When the P63/mmc Ti2GaC (0001)/Pca21 ZrO2 (100) interface is calculated with r2SCAN+rVV10, the shortest distance across is 2.03 Å and the interface dipole is 0.93 eV.
When P63/mcm Nb5N6 (10-12) on Pnma Ca2GeO4 (100) is calculated with r2SCAN+rVV10 with HSE06 band edges (remark: this method failed a lab check: a barrier's change between two metals on one substrate), the electron barrier is 0.46 eV and the hole barrier is 5.00 eV.
When a-Al0.6Zr0.4O1.7 in contact with Ge is calculated with r2SCAN with hybrid band edges (remark: a learned potential made the glass; this method failed its lab check), the electron barrier is 2.967 eV and the hole barrier is 3.052 eV.
We ran r2SCAN+rVV10 on the P63/mmc Tc (0001)/R3m GeTe (11-20) interface and found that its shortest distance across is 2.43 Å and its interface dipole is 0.26 eV.
When I4/m Nb5Te4 (100) on Ia-3 Lu2O3 (110) is calculated with r2SCAN+rVV10 with HSE06 band edges (remark: this method failed a lab check: a barrier's change between two metals on one substrate), the electron barrier is 2.26 eV and the hole barrier is 3.45 eV.
When Sb in place of Ge at the interface of GaAs on Ge(110) (1.46×10¹⁴ per cm²) is calculated with hybrid DFT (HSE06), the energy relative to the main interface site (in place of Ge, in the interior of Ge) is 0.04 eV, the energy relative to the main interface site (in place of Ge, in the second atomic layer of Ge) is 0.08 eV and the energy relative to the main interface site (in place of Ge, in the first atomic layer of Ge) is 0.00 eV.
We ran DFT (r2SCAN) on ErSi on 4H-SiC(000-1) and found that its interface energy is 1.98 J/m².
When the R-3m PtCoO2 (01-12)/R-3m ScAlCO (10-11) interface is calculated with r2SCAN+rVV10 (remark: this method failed a lab check: work of separation), the work of separation is 1.75 J/m².
When Im-3m V (110) on Ia-3 La2O3 (110) is calculated with r2SCAN+rVV10 with HSE06 band edges (remark: this method failed a lab check: a barrier's change between two metals on one substrate), the electron barrier is 0.74 eV and the hole barrier is 4.17 eV.
We ran HSE06 with spin–orbit coupling on the junction between InAs0.625P0.375 and InAs, strained to InAs (001) and found that its electron barrier from the first layer into the second is -0.166 eV, its hole barrier from the first layer into the second is -0.092 eV, its theoretical first layer's gap is 0.558 eV and its theoretical second layer's gap is 0.300 eV.
When the Pm-3m PrMg (111)/R-3m Bi2Se3 (0001) interface is calculated with r2SCAN+rVV10, the shortest distance across is 2.55 Å and the interface dipole is -2.62 eV.
When a film of MnZn3 on AlN (0001) is calculated with r2SCAN with HSE06 band edges (remark: this method failed its lab check), the electron barrier is 2.51 eV and the hole barrier is 3.10 eV.